Calculated properties

orthorhombic K₂NaLiSe₂ (space group Ibam) | r2SCAN+rVV10 | principal EFG component V_zz at the K site 0.89 ×10²¹ V/m² | asymmetry parameter of the electric field gradient at K 0.40 | magnitude of e²qQ/h at the K site 1.30 MHz | max. NQR freq. (K) 0.669 MHz | principal EFG component V_zz at the Na site -0.48 ×10²¹ V/m² | asymmetry parameter of the electric field gradient at Na 0.74
monoclinic Ba₃Ho₂Cu₂PtO₁₀ (space group C2/m) | r2SCAN | total magnetic moment without the 4f contribution 0.00 μB per formula unit
TaPd9In2 (space group P4/mmm) | r2SCAN | elastic stiffness C11 248 GPa | elastic stiffness C12 143 GPa | elastic stiffness C13 142 GPa | elastic stiffness C33 235 GPa | elastic stiffness C44 85.9 GPa | elastic stiffness C66 96.5 GPa
monoclinic NaV₃F₁₀ (space group C2/c) | r2SCAN+U | mean Bader atomic volume of sodium 8.8 Å3 | mean Bader atomic volume of vanadium 7.9 Å3 | mean Bader atomic volume of fluorine 15.7 Å3
tetragonal Sr₂Pd₄AgSb₃ (space group P4̄m2) | r2SCAN | Sb 5p PDOS per atom integrated over occupied states 3.8 | normalized first moment of the occupied Sb 5p projected density of states about E_F -3.17 eV
monoclinic Cs₃LaPu₂S₆ (space group C2/m) | r2SCAN+rVV10 | principal EFG component V_zz at the La site 7.82 ×10²¹ V/m² | asymmetry parameter of the electric field gradient at La 0.02 | magnitude of e²qQ/h at the La site 39.0 MHz | max. NQR freq. (La) 8.35 MHz
TiNb5C6 (space group C2/m) | r2SCAN | computed electronic band gap 0.00 eV
orthorhombic Ba₃GeI₂ (space group Fddd) | r2SCAN + spin-orbit coupling | r2SCAN gap with SOC 0.32 eV